Simulation summary

- adsorbed SiCl₄ on NiSi(111) (mixed Ni/Si termination, PF₃ precoverage 2.6 nm⁻²), 1.16 nm² surface supercell: rev-vdW-DF2 longest Cl-Si bond length in the adsorbate 2.05 angstrom